Formula	Symmetry	Case	Functional	Remark	Result
PtLaGe	I41md	(110) surface plane, d_slab = 4.6 Å	PBE	-	average DOS within approximately ±0.2 eV of the Fermi level 0.571 states/eV per atom
MoNb	Cmmm	neutral Nb-on-Mo antisite (Nb_Mo), biaxially strained by -1.5% in the (100) plane, supercell of 32 atoms, niobium-rich	optB88-vdW	doubtful: it includes the strain energy of another functional's geometry	E_form 0.22 eV